formula  space group  case  theory  remark  result
ruthenium aluminum boride (Ru3Al2B2)  Cmmm  -  PBEsol  -  atomic volume 11 Å³/atom
intermetallic BaCa2Mg (110) surface  P4mm  11.6 Å film  PBEsol  -  WF 2.7 eV
yttrium platinum arsenide (YPt3As)  I4mm  (100)-oriented surface, 4.0 Å film  LDA  -  computed energy gap 0.0 eV
magnesium scandium selenide (Mg4ScSe5)  I4/mmm  (110)-oriented surface, 10.8 Å film  PET-OMat-S (machine-learned potential)  -  surface energy 0.3 J/m2
intermetallic MnAl  Pm-3m  Mn-site Pt (Pt_Mn), 12.5% Pt  r²SCAN  doubtful: the k-mesh, or the interpolation on it, may be too coarse  change in cell volume per atom 1.483 %
intermetallic TiTaNb3  C2/m  -  MACE-MPA-0 (machine-learned potential)  -  min. optical phonon freq. at Γ (imag. as negative) 86.95 cm^-1
intermetallic TiPt (110) surface  P4/mmm  5.9 Å film  PBEsol  -  WF 4.5 eV
Sn3Ge4Si5  P1  neutral vacancy on the Ge sublattice (V_Ge) (site 4 of 4), 24-atom cell, from the pure elements  r²SCAN  -  ΔEf 1.8 eV
intermetallic Au6AgIn2  -  (100) thin film, about 9 Å thick  HSEsol  -  WF 4.5 eV
intermetallic Sr2Ca6Ir (111) surface  Fm-3m  6.5 Å film  PBEsol  doubtful  near-Fermi-level density of states (DOS, window half-width ≈ 0.2 eV) 0.808 states/eV per atom
BaPdNiGa  R3m  In substituting for Pd, 1 in 8  rev-vdW-DF2  -  near-Fermi-level density of states (DOS, window half-width ≈ 0.4 eV) 0.600 states/eV per atom
FeSb2O6  P42/mnm  (100) surface, 7.0 Å film  PBEsol  -  near-Fermi-level density of states (DOS, window half-width ≈ 0.2 eV) 0.227 states/eV per atom
Nb2W2SeTe7  P3m1  Te-site Sb (Sb_Te) (site 6 of 7), 1 in 21  rMS-RPBEl  doubtful: it includes the strain energy of another functional's geometry  substitution energy 1.3 eV
intermetallic IrRh2NiAl4  R-3m  -  PBEsol  -  atomic volume 13 Å³/atom
manganese platinum sulfide (Mn3PtS8)  R-3m  -  rVV10  -  min. optical phonon freq. at Γ (imag. as negative) 99.65 cm^-1
intermetallic MnPt8  I4/mmm  Pt-site Ni (Ni_Pt) (next to 1 Mn and 11 Pt), 1 in 24  MACE-MPA-0 (machine-learned potential)  -  substitution energy 0.0 eV
Sn2S3Se  P-1  isolated sheet, 2 layers  r²SCAN+rVV10  -  electron affinity (EA) 5.3 eV
intermetallic NbW2Mo8 (001) surface  C2/m  11.9 Å film  PBEsol  -  near-Fermi-level density of states (DOS, window half-width ≈ 0.2 eV) 0.690 states/eV per atom
Ti8C3N5  P-1  neutral N-on-C antisite defect (N_C) (site 2 of 2), 32-atom cell  r²SCAN  -  near-Fermi-level density of states (DOS, window half-width ≈ 0.4 eV) 0.346 states/eV per atom
calcium cobalt tungsten oxide (Ca2CoWO6)  Fm-3m  -  PBEsol  doubtful: the cell isn't fully relaxed  near-Fermi-level density of states (DOS, window half-width ≈ 0.4 eV) 0.283 states/eV per atom; spin polarization around the Fermi energy 24.59 %; maximum site-projected spin moment 0.969 μB
intermetallic Ni4CoAu2In3  Pm  -  MACE-MPA-0 (machine-learned potential)  -  G_VRH 24.53 GPa; Young's modulus (Voigt–Reuss–Hill average) 67.62 GPa; highest phonon frequency at q = 0 for the cell used in the calculation 218.2 cm^-1; polycrystalline Poisson's ratio ν (Hill average) 0.379; speed of sound (longitudinal, polycrystalline) 3.489 km s⁻¹; polycrystalline shear wave velocity 1.542 km s⁻¹
intermetallic RhNiCu4  P4/mmm  -  r²SCAN  -  near-Fermi-level density of states (DOS, window half-width ≈ 0.2 eV) 0.791 states/eV per atom; G_VRH 61.37 GPa; Young's modulus (Voigt–Reuss–Hill average) 166.1 GPa; second-order elastic constant C11 265.4 GPa; second-order elastic constant C12 137.2 GPa; second-order elastic constant C13 171.8 GPa
Cu4Al3  R3  -  PBEsol  -  bulk elastic modulus 131 GPa
zirconium tantalum cobalt silicide (ZrTaCoSi2)  I-4m2  -  PBEsol+DMFT  -  max. long-lived d moment (PM state) 0.648 μB; largest instantaneous d-shell moment m_inst 1.526 μB; quasiparticle mass renormalisation 1.518
copper gallium aluminum oxide (CuGa4AlO8)  F-43m  neutral vacancy on the O sublattice (V_O) (next to 1 Al and 3 Ga), 28-atom cell  r²SCAN  -  mean outward displacement of first-shell atoms from the defect site -0.014 Å; maximum host-atom displacement Δr_max 0.121 Å
intermetallic CaScAu4 (110) surface  P4/mmm  10.1 Å film  WC  -  near-Fermi-level density of states (DOS, window half-width ≈ 0.2 eV) 0.557 states/eV per atom
β-RbSiH3 (001) surface  -  13.2 Å film  HSE06  -  ionisation energy 4.7 eV
tantalum chromium nitride (TaCrN)  P31m  (10-10)-oriented surface, 17.5 Å film  HSE06  -  computed energy gap 0.0 eV
intermetallic NbV6Mo2 (001) surface  C2/m  8.7 Å film  PBEsol  -  near-Fermi-level density of states (DOS, window half-width ≈ 0.2 eV) 1.382 states/eV per atom
magnesium manganese chloride (Mg2MnCl6)  -  Cl-site S (S_Cl) (next to 1 Mg and 2 Mn) in a sheet, 1 in 18  vdW-DF-cx  doubtful  electron affinity (EA) 6.0 eV
Al6As5Sb  Pmm2  neutral interstitial Sb (Sb_i), 48-atom cell, from the pure elements  PET-OMat-S (machine-learned potential)  -  ΔEf 3.6 eV
intermetallic Hf4Rh3Zn (100) surface  I4/mmm  11.6 Å film  r²SCAN+SOC  doubtful: the cells may differ in a second way, such as a distortion that only some of them made, so their differences needn't come from the stated change  WF 4.2 eV